Simulation summary

rhombohedral silver nitrate (space group R3c), Co substitutional on Ag (CoAg) / DFT-HSE06 (remark: further charges may be stable) / transition level above valence band (+1/0) 3.06 eV / transition level below conduction band (+1/0) 0.52 eV
C28H16Cu2FeN12 (space group P-1), Si on N's site, site 2i at 0.12 0.09 0.86 / DD-RSH-CAM / transition level above valence band (0/-1) 3.74 eV / transition level below conduction band (0/-1) 1.40 eV
rhombohedral ScSiSe3 (space group R-3), Se vacancy (VSe) / DFT-HSE06 (remark: further charges may be stable) / transition level above valence band (+2/0) 1.03 eV / transition level below conduction band (+2/0) 1.00 eV
Cu2ZnSnS4 (space group I-42m), Cu on Zn's site / DD-RSH-CAM / transition level above valence band (+1/0) 0.26 eV / transition level below conduction band (+1/0) 1.30 eV / transition level above valence band (0/-1) 0.93 eV / transition level below conduction band (0/-1) 0.63 eV
BaLa2ZnO5 (space group I4/mcm), interstitial H / r2SCAN with HSE06 band edges / transition level above valence band (+1/-1) 3.29 eV / transition level below conduction band (+1/-1) 1.36 eV
hexagonal barium aluminate (space group P6322), O vacancy (VO), Wyckoff 2c, x = 1/3, y = 2/3, z = 0.25 / r2SCAN with HSE06 band edges (remark: further charges may be stable; The perfect crystal gains by a distortion that a defect or a carrier set off in another calculation, so it is probably unstable at 0 K, and these numbers are for the undistorted form) / transition level above valence band (+2/+1) 2.72 eV / transition level below conduction band (+2/+1) 2.89 eV / transition level above valence band (+1/0) 3.25 eV / transition level below conduction band (+1/0) 2.36 eV
rhombohedral perovskite lanthanum gallate, La antisite on the Ga site (LaGa) / DFT-HSE06 / transition level above valence band (+2/+1) 0.44 eV / transition level below conduction band (+2/+1) 5.03 eV / transition level above valence band (+1/0) 0.71 eV / transition level below conduction band (+1/0) 4.77 eV / transition level above valence band (0/-1) 5.42 eV / transition level below conduction band (0/-1) 0.05 eV
Ba2Si5N8 (space group Pmn21), interstitial H / DFT-HSE06 / transition level above valence band (+1/-1) 2.61 eV / transition level below conduction band (+1/-1) 1.52 eV